With ωB97X-D3(BJ), we obtain for gaseous TaO(OH)(OtBu)2⁻ (doublet, in loosely held pieces, anion of: bis(tert-butoxo)(hydroxo)oxotantalum) (remark: the ion is at best metastable) a Hirshfeld atomic charge of Ta of 0.71 e and a Hirshfeld spin population on the Ta atom of 0.01.